Computed values

An O atom (bonded to 3 In and 1 Zn; 3.32 Å from the defect) at an O vacancy (charge 0; the missing O was bonded to 2 In and 1 Ga; nearest metals Ga at 1.8 Å, In at 2.1 Å, In at 2.6 Å, In at 3.1 Å and In at 3.2 Å) in amorphous In-Ga-Zn oxide (In:Ga:Zn = 10:1:1) was studied in HSE06 on r2SCAN geometries (remark: such values missed their lab check; a learned potential made the glass; it may ionize in a larger cell), where its ¹⁷O QCC (C_Q) equals 1.68 MHz.
Within r2SCAN+rVV10, a parallel bilayer of H-WTe2 on H-MoTe2 with its upper layer shifted 5/6 of the cell's long diagonal from AbA AbA stacking (sites lettered from the bottom, anions in capitals, strained to a common lattice, AbA BcB is at 1/3) (remark: not checked against measurements) is found to have a total energy minus that of the AbA BcB stacking sequence of 51.00 meV per unit cell, a vertical distance between the nearest atomic planes of adjacent layers of 3.982 Å and a dipole potential step (upper vacuum relative to lower vacuum) of 32.9 mV.
distorted 1T-NbTe$_{2}$ (r2SCAN-optimized geometry with lattice parameters b < c < a) was studied in HSE06 + Boltzmann transport with a constant relaxation time (remark: the same calculation in r2SCAN missed its lab check on Hall coefficients for a constant mean free path; without dispersion, so weakly bound layers or chains may lie too far apart; so anisotropic that a polycrystal's value can lie far from the mean), where its orientation-averaged normal Hall coefficient at 295 K (low field, negative for n-type conduction) equals 3.75 ×10⁻¹⁰ m³/C.
the gas-phase reaction ZnI2 + H2S → ZnI(SH) + HI was studied in transition-state theory on CCSD(T)//PBE0-D3(BJ) (remark: not checked against measurements; the saddle lies below the separated products; the barrier from the reactants' complex may be much higher), where its log10 of the rate per molecule in s⁻¹ at a co-reactant partial pressure of 100 Pa and 200 °C equals -2.3, its log10 of the rate per molecule in s⁻¹ at a co-reactant partial pressure of 100 Pa and 300 °C equals -1.2 and its log10 of the rate per molecule in s⁻¹ at a co-reactant partial pressure of 100 Pa and 400 °C equals -0.4.
Within binary-encounter-Bethe (BEB) theory on Hartree-Fock orbitals with an ωB97M-V threshold, gaseous SiEtF3 (name: ethyltrifluorosilane) (remark: not checked against measurements) is found to have a total electron impact ionisation cross-section at 200 eV of 8.49 Å², a total electron impact ionisation cross-section at 500 eV of 5.36 Å² and a total electron impact ionisation cross-section at 1000 eV of 3.35 Å².
Al_Sc substitutional defect at the coincidence-site interface of Al$_{3}$Sc(111) and Ta-terminated WC-structured TaN(0001) (1 antisite/0.87 nm², 1:4 surface-cell match, twist angle 0°, strain in TaN of -1.6% and -1.6%) was studied in PBEsol (remark: not checked against measurements; an idealized interface, with no sites tried inside the TaN), where its ΔE$_{seg}$ for the lowest-energy segregation site, bulk Al$_{3}$Sc substitutional reference (negative = attractive) equals -0.82 eV.
Within B2GP-PLYP-D3(BJ)//ωB97X-D3(BJ), the loss of Cl⁻ from BCl$_{2}$(NH$_{3}$) on gas-phase electron attachment to leave neutral BCl(NH$_{3}$) (remark: not checked against measurements) is found to have a reaction threshold energy from thermochemistry at 0 K of 0.84 eV.
N on O's site in a stack of orthorhombic Hf0.5Zr0.5O2 between W(001) electrodes with 6.0 more O per nm² (outermost electrode layer at interface 1, site coordinated by 1 W + 2 Zr, 7.5×10¹³ cm⁻²) was studied in LAK (remark: one site in one model; the defect moves or rebonds away from this site; includes another atom's leaving its site; includes a wider rearrangement of the stack; only its sign was checked against measurements), where its ΔΦ$_{B}$,n (> 0 when the effective work function increases) equals -0.14 eV.
The reaction [C2H5O]* + HfCp(NMe2)3 → NMe2* + [C2H5O]Hf(C5H5)(NMe2)2 (HfCp(NMe2)3 = (cyclopentadienyl)tris(dimethylamido)hafnium) at a full inhibitor layer of ethanol (bound by EtOH → C2H5O* + ½ H2; 6.7 per nm²) on clean W(110) surface (supercell area 1.48 nm², p$_{gas}$ = 10 Pa) was studied in transition-state theory on rev-vdW-DF2//r2SCAN+rVV10 (remark: not checked against measurements; an inhibitor lifts off the surface, over an unknown barrier; from a constrained structure, not a true saddle; the final products' energy is unknown; with estimated vibrations), where its log10 of the site-normalized net reaction rate in s⁻¹ at 150 °C, with competing channels neglected equals -56.6, its log10 of the site-normalized net reaction rate in s⁻¹ at 250 °C, with competing channels neglected equals -47.1 and its log10 of the site-normalized net reaction rate in s⁻¹ at 350 °C, with competing channels neglected equals -40.7.
the reaction Rh(C2H4)2(acac)(g) + 9/2 CH3OH(g) → Rh(s) + Hacac(g) + 9/2 HCHO(g) + 4 CH4(g) (Hacac: acetylacetone (enol), acac: acetylacetonate) was studied in RPBE//rev-vdW-DF2 (remark: this method missed its lab check, putting depositions too far uphill), where its electronic energy change of the reaction, ΔE equals -0.29 eV, its thermodynamic driving force as ΔG of reaction at 200 °C, each gas at 1 bar equals -3.54 eV, its thermodynamic driving force as ΔG of reaction at 300 °C, each gas at 1 bar equals -4.08 eV and its thermodynamic driving force as ΔG of reaction at 400 °C, each gas at 1 bar equals -4.62 eV.
Within ωB97X-D3(BJ), gaseous BFI2 (name: fluorodiiodoborane) is found to have a B-F internuclear distance of 1.313 Å, a B–I distance (center to ligand) of 2.111 Å, a θ(F–B–I) of 119 deg and an I–B–I angle of 122 deg.
An F atom (bonded to C of the surface) of reacted ClF3 (split into ClF (with no bond to the surface), CH3F (with CH3 from the slab, with no bond to the surface) and F (on Si)) on α-cristobalite SiO$_{2}$(101) with a surface Si–CH$_{3}$ density of 4.9 nm⁻² (surface coverage 0.61 nm⁻²) was studied in HSE06 ΔSCF on r2SCAN+rVV10 geometries (remark: not checked against measurements; other products may be lower), where its F 1s core-level shift vs. the mean of the non-equivalent Cl-bonded F sites in gaseous ClF$_{3}$ equals -1.71 eV.
AlB$_{2}$ (P6/mmm) (at the r2SCAN equilibrium geometry) was studied in LAK + Boltzmann transport with a constant mean free path (remark: the same calculation in r2SCAN missed its lab check), where its ordinary Hall coefficient R$_{0}$ at 295 K in a weak field parallel to a (negative for electron-like carriers) equals -1.91 ×10⁻¹⁰ m³/C, its ordinary Hall coefficient R$_{0}$ in the low-field limit (T = 295 K, H ∥ c, negative for electrons) equals 0.011 ×10⁻¹⁰ m³/C and its orientation-averaged normal Hall coefficient at 295 K (low field, negative for n-type conduction) equals -1.27 ×10⁻¹⁰ m³/C.
interstitial F at an asymmetric Σ75 (3 $\bar{4}$ 0)/(2 $\bar{1}$1 10) GB in fcc Cu, 52.2° (site ranked 45 of 62 by stability with a machine-learned interatomic potential (1 = most stable), 1.04 solute atoms/nm²) was studied in r2SCAN (remark: the solute changed the boundary's structure), where its minimum F–Cu separation equals 2.13 Å, its Bader charge on the fluorine solute equals -0.76 e and its volume of the Voronoi polyhedron around the F solute equals 12.6 Å3.
Within PBEsol, a K interstitial defect in monoclinic Ga$_{2}$O$_{3}$ (lowest-energy structure on the migration pathway) (remark: a rival form or path lies close; not checked against measurements) is found to have a relaxation volume of the defect with charge +1, electron chemical potential at the VBM of 20.5 Å3 and a charge-state +1 relaxation volume, Fermi level pinned to the conduction band edge of 27.8 Å3.
dissociative electron ionisation of an isolated SnO(OH) molecule into SnO⁺, neutral OH and 2 outgoing electrons was studied in ωB97M-V//ωB97X-D3(BJ) (remark: not checked against measurements), where its reaction threshold energy from thermochemistry at 0 K equals 11.45 eV.
a Ga vacancy near the interface of Al2O3 on GaN(0001) (0.8 Å deep in GaN from interface 1, the Ga-polar (0001) face of GaN in contact with Al$_{2}$O$_{3}$, coordinated by 3 N and 1 O) was studied in HSE06 (remark: one site in one model; the defect moves or rebonds away from this site; includes a wider rearrangement of the stack; not converged with the cell's size; this method missed its lab check), where its defect level (+3/+2) above E$_{V}$ of a-Al$_{2}$O$_{3}$ equals 1.98 eV, its E$_{CBM}$(a-Al$_{2}$O$_{3}$) − ε(+3/+2) equals 3.45 eV, its +2/-2 trap level above the GaN valence band edge equals 1.67 eV, its E$_{c}$ − E(+2/-2), GaN equals 1.54 eV, its defect level (+2/-2) above E$_{V}$ of a-Al$_{2}$O$_{3}$ equals 2.09 eV and its E$_{CBM}$(a-Al$_{2}$O$_{3}$) − ε(+2/-2) equals 3.35 eV.
An O atom (bonded to 2 In, 1 Ga and 1 Zn at 1.82 to 2.50 Å) in amorphous phase of In-Ga-Zn-O with 3:1:2 cation stoichiometry (defect-free, melt-quenched sample 7) was studied in r2SCAN (remark: such values missed their lab check; a learned potential made the glass), where its ¹⁷O QCC (C_Q) equals -3.08 MHz and its asymmetry parameter of the nuclear quadrupole interaction equals 0.61.
Within ωB97M-V//ωB97X-D3(BJ), the gas-phase dissociation GeMe2Br2 → GeMeBr2 + CH3 (remark: not checked against measurements) is found to have a 0 K bond dissociation energy of 3.29 eV.
the reactant complex (RC) for WCl$_{5}$ + Si(OH)(OSiH$_{3}$)$_{3}$ → W(OH)Cl$_{4}$ + SiCl(OSiH$_{3}$)$_{3}$ in the gas phase (doublet; second reactant: a molecular model of a lone silanol; surface modeled: silica) was studied in PW6B95-D3(BJ)//ωB97X-D3(BJ) (remark: not checked against measurements; strong spin-orbit coupling is left out), where its ΔH_298 with respect to the isolated reactants equals -92.3 kJ/mol.
An O atom (bonded to 1 In and 2 Ga; 2.76 Å from the defect) at interstitial H (charge -1; as H on metal; nearest metals Ga at 1.5 Å, In at 1.9 Å, In at 3.1 Å, Ga at 3.2 Å and Ga at 3.2 Å) in indium gallium oxide (amorphous, 1 In per 1 Ga) was studied in r2SCAN (remark: not checked against measurements; a learned potential made the glass; usually not the lowest form at this charge; without the cell's charged background, about 0.2 eV higher per unit of positive charge; with the core hole its sign may differ), where its O 1s XPS binding energy shift (initial-state approximation) referenced to the mean of all O sites in the defect-free film equals 0.07 eV and its change in the atom's initial-state O 1s binding energy on introducing the defect equals 0.10 eV.
Within r2SCAN+rVV10, an O vacancy near the interface of SiO2 on the polar faces of 4H-SiC (3.1 Å into the amorphous SiO2 from interface 1, the Si face, (0001), of 4H-SiC against SiO2, total charge 0, reaction: Si-Si + H2O → Si-OH + H-Si) (remark: one path at one site in one model; not checked against measurements) is found to have a reaction energy ΔE$_{r}$ (E$_{FS}$ − E$_{IS}$) of -0.88 eV.
A Ga atom (neighbours O at 1.82, 1.84, 1.85 and 1.86 Å; nearest metal Zn at 2.72 Å) in low-density amorphous structure of InGaZnO$_{4}$ at 5.53 grams per cubic centimetre (defect-free, melt-quenched sample 2) was studied in LAK ΔSCF on r2SCAN geometries (remark: not checked against measurements; a learned potential made the glass), where its Ga 2p XPS binding energy shift vs. the mean over Ga atoms in the defect-free film equals 0.02 eV.
Within r2SCAN, the antiphase boundary on (0 0 1) with displacement vector 1/2[1 -1 0] in L12 Al3Lu (remark: not checked against measurements) is found to have an antiphase boundary energy of 0.432 J m⁻².
Within r2SCAN+rVV10, a surface Ir atom (bonded to 9 Ir, and to N of the adsorbate; 0.1 Å above the adsorbate-free surface's top heavy atom) beside intact adsorbed HNMe2 on bare Ir(111) (coverage 0.98 per nm²) is found to have a smallest bond length d(Ir–Ir) of 2.73 Å, a largest bond length d(Ir–Ir) of 2.75 Å and a length of the Ir-N bond to the adsorbed species of 2.18 Å.
the aqueous cleavage of the Si-C bond of Si(OH)3-CH2SiH3 (a cluster model of SiC or SiCO) by HF with H3O⁺ (3 further explicit waters, etchant at 1 mol/L, its parts already together, dissociative path) was studied in ωB97M-V/SMD//B3LYP-D4 (remark: this method missed its lab check), where its gas-phase ΔE$_{el}$ part of the activation Gibbs energy at 25 °C equals 19.1 kJ/mol, its implicit solvation contribution to the free energy barrier at 25 °C equals 67.5 kJ/mol, its ΔZPE‡ at 25 °C equals 7.1 kJ/mol, its thermal enthalpy contribution to ΔG‡ at 25 °C equals -0.9 kJ/mol and its −TΔS contribution to ΔG‡ at 25 °C equals 57.0 kJ/mol.
Within HSE06, N_O in amorphous In-Ga-Zn-O (In:Ga:Zn = 1:4:1) (mean over 6 sites with 3 Ga around the replaced O) (remark: a learned potential made the glass; not checked against measurements, and a related check on crystals missed; a single hole may be bound too weakly) is found to have an effective Hubbard correlation energy U of the defect of -0.33 eV.
The reaction MoF6 → MoF5* + F* on amorphous RuO$_{2}$ film on Ru(0001) bearing 3.8 OH/nm² (model of the native oxide on Ru) (1.57 nm² surface unit cell) was studied in r2SCAN+rVV10 (remark: a structure isn't fully relaxed; one patch of a glass that a learned potential made; the saddle may be that of another motion), where its atoms-in-molecules (AIM) charge of the reacting Ru atom at the transition state equals 1.43 e, its atoms-in-molecules (AIM) charge of the reacting Mo atom at the transition state equals 3.12 e and its atoms-in-molecules (AIM) charge of the reacting F atom at the transition state equals -0.62 e.
gaseous SiH2(NEt2)⁺ (singlet, cation of: (diethylamido)dihydridosilicon) was studied in ωB97X-D3(BJ), where its q$_{Hirshfeld}$(Si) equals 0.68 e, its Hirshfeld atomic charge of each terminal H bound to the Si centre equals 0.01 e and its total Hirshfeld charge of the N(C2H5)2 fragment equals 0.32 e.
CH$_{3}$C(CH$_{2}$)NC on Ni(111) was studied in rev-vdW-DF2 (remark: this method missed its lab check), where its formation energy relative to CH$_{4}$(g), NH$_{3}$(g) and H$_{2}$(g) equals 4.27 eV.
Within PBE0-D3(BJ)//ωB97X-D3(BJ), gaseous RhCl(NH2)⁺ (triplet, cation of: amidochlororhodium) (remark: the singlet is spin-contaminated, so the true gap is probably about twice this) is found to have an E$_{el}$(S = 0) − E$_{el}$(S = 1) of 0.09 eV.
The recoil ejection of GeCl from the surface of Cl-terminated Si$_{0.5}$Ge$_{0.5}$(100)-(2×1) (one Cl per dimer atom) (kick 25° from the outward normal at a random open azimuth to the group GeCl as a whole, which has 2 Ge-Ge and 1 Ge-Si bonds to the surface and whose Ge lies 2.05 Å below the highest atom, 1.22 nm² cell at 0 K, one trajectory after a recoil of 7.157 eV) was studied in r2SCAN molecular dynamics, where its perpendicular kinetic energy E$_{⊥}$ of GeCl at 17.99 fs equals 4.97 eV, its perpendicular kinetic energy E$_{⊥}$ of GeCl at 34.51 fs equals 3.47 eV, its perpendicular kinetic energy E$_{⊥}$ of GeCl at 57.57 fs equals 2.24 eV, its perpendicular kinetic energy E$_{⊥}$ of GeCl at 85.19 fs equals 1.73 eV, its perpendicular kinetic energy E$_{⊥}$ of GeCl at 113.01 fs equals 1.39 eV and its perpendicular kinetic energy E$_{⊥}$ of GeCl at 148.78 fs equals 1.09 eV.